| compound | system | functional | remark | rms deviation of per-atom initial-state In 1s shifts from their mean [eV] | minimum initial-state In 1s binding energy shift relative to the mean [eV] | maximum initial-state In 1s CLS (site BE minus the atoms' mean BE) [eV] |
|---|---|---|---|---|---|---|
| amorphous In-Ga-Zn oxide (In:Ga:Zn = 2:1:3) | 24 In atoms, defect-free, quenched sample 2 | DFT (r2SCAN) | not checked against measurements; a learned potential made the glass | 0.29 | -0.69 | 0.43 |
| amorphous In-Zn oxide (In:Zn = 1:3) | 18 In atoms, defect-free, quenched sample 1 | DFT (r2SCAN) | not checked against measurements; a learned potential made the glass | 0.24 | -0.58 | 0.31 |
| In-Ga-Zn oxide (amorphous, 1:3:2 metal atomic ratio) | 12 In atoms, quenched structure 1, no defects | DFT (r2SCAN) | not checked against measurements; a learned potential made the glass | 0.29 | -0.59 | 0.40 |
| amorphous In-Ga-Zn oxide (In:Ga:Zn = 1:2:1) | 18 In atoms, defect-free, quenched sample 1 | DFT (r2SCAN) | not checked against measurements; a learned potential made the glass | 0.39 | -0.62 | 0.89 |
| In-Ga-Zn oxide (amorphous, 1:3:6 metal atomic ratio) | 7 In atoms, quenched structure 1, no defects | DFT (r2SCAN) | not checked against measurements; a learned potential made the glass | 0.27 | -0.34 | 0.46 |
| amorphous In-Ga-Zn oxide (In:Ga:Zn = 5:1:3) | 40 In atoms, defect-free, quenched sample 3 | DFT (r2SCAN) | not checked against measurements; a learned potential made the glass | 0.21 | -0.52 | 0.34 |
| In-Ga-Zn oxide (amorphous, 4:1:1 metal atomic ratio) | 48 In atoms, quenched structure 1, no defects | DFT (r2SCAN) | not checked against measurements; a learned potential made the glass | 0.29 | -0.62 | 0.69 |
| amorphous In-Zn-O with In:Zn = 1:1 | 36 In atoms, quenched structure 3, no defects | DFT (r2SCAN) | not checked against measurements; a learned potential made the glass | 0.31 | -0.46 | 0.68 |
| a-InGaZnO₄ cooled at a rate of 3 × 10¹² K/s | 24 In atoms, quenched structure 8, no defects | DFT (r2SCAN) | not checked against measurements; a learned potential made the glass | 0.23 | -0.53 | 0.42 |
| In-Ga-Zn oxide (amorphous, 2:2:1 metal atomic ratio) | 28 In atoms, quenched structure 8, no defects | DFT (r2SCAN) | not checked against measurements; a learned potential made the glass | 0.33 | -0.52 | 1.08 |
| In-Ga-Zn oxide (amorphous, 10:1:1 metal atomic ratio) | 60 In atoms, quenched structure 1, no defects | DFT (r2SCAN) | not checked against measurements; a learned potential made the glass | 0.25 | -0.55 | 0.47 |
| amorphous In-Ga-Zn oxide (In:Ga:Zn = 3:2:1) | 36 In atoms, defect-free, quenched sample 1 | DFT (r2SCAN) | not checked against measurements; a learned potential made the glass | 0.28 | -0.56 | 0.59 |